At the r2SCAN+rVV10 level, InGaAs2 (112) [zincblende (110)] covered by ScAl3 (110) shows a closest atomic contact across the interface of 2.57 Å and an interfacial dipole energy of -1.05 eV.
At the r2SCAN+rVV10 level, Fm-3m Cu(100) on Pbca HfO2(010) shows a closest atomic contact across the interface of 1.92 Å and an interfacial dipole energy of 0.11 eV.
According to r2SCAN+rVV10, KLuS2 (10-14) covered by PtCoO2 (01-12) has a closest atomic contact across the interface of 2.16 Å and an interfacial dipole energy of 1.30 eV.
According to r2SCAN+rVV10, Sb2Se3 (100) covered by Cu3Sn (021) has a closest atomic contact across the interface of 2.41 Å and an interfacial dipole energy of -0.14 eV.
At the r2SCAN+rVV10 level, Rb2Se (110) covered by ScPt (110) shows a closest atomic contact across the interface of 2.92 Å and an interfacial dipole energy of 1.99 eV.
According to r2SCAN+rVV10, Cmcm LaRh(010) on Cmcm Ta3N5(001) has a closest atomic contact across the interface of 2.09 Å and an interfacial dipole energy of -0.57 eV.
According to r2SCAN+rVV10, Pm-3m TiIr3(110) on Fd-3m MgAl2O4(110) has a closest atomic contact across the interface of 1.85 Å and an interfacial dipole energy of 0.00 eV.
According to r2SCAN+rVV10, tetragonal GeO2 (100) covered by Au (100) has a closest atomic contact across the interface of 2.58 Å and an interfacial dipole energy of -0.46 eV.
At the r2SCAN+rVV10 level, AgLaOS (001) covered by TiRu (100) shows a closest atomic contact across the interface of 2.36 Å.
At the r2SCAN+rVV10 level, Pm-3m TiIr3(110) on I-42d CuGaS2(110) shows a closest atomic contact across the interface of 2.26 Å and an interfacial dipole energy of 0.00 eV.
According to r2SCAN+rVV10, P4/mmm MnGa(110) on P63mc CdSe(11-20) has a closest atomic contact across the interface of 2.59 Å and an interfacial dipole energy of 0.32 eV.
According to r2SCAN+rVV10, P63/mmc Hf2S(0001) on Pnma Li3PO4(100) has a closest atomic contact across the interface of 2.30 Å and an interfacial dipole energy of 2.34 eV.